{"formula": "Hg4SSe2Te", "sg": "I-42m, #121", "xc": "GGA-PBEsol", "elastic stiffness coefficient c44 [GPa]": 22.28, "ν_H": 0.370, "longitudinal sound velocity v_l (polycrystalline) [km/s]": 2.966, "speed of sound (shear waves, polycrystal) [km/s]": 1.347, "Debye temperature from elastic constants [K]": 146.8}
{"formula": "TiMoN", "sg": "P4/mmm", "xc": "PET-OMat-S (machine-learned potential)", "remark": "without LO-TO splitting", "top zone-centre optical mode [1/cm]": 580}